DFT results

DFT-PBEsol predicts that ordered Ta0.75Nb0.25C (Pmmm) has an a of 3.143 Å, a lattice parameter b of 4.446 Å and a c of 6.286 Å.

DFT (r2SCAN) gives the (001) surface of fcc La (Fm-3m) (12.8 Å film) a γ_surf of 0.7 J/m^2.